HSE gives SrGe2 (space group P-3m1) a formation energy from the elements of -0.51 eV per atom.
r²SCAN0 gives NaOsO3 (space group Pnma) a formation energy from the elements of -1.42 eV per atom.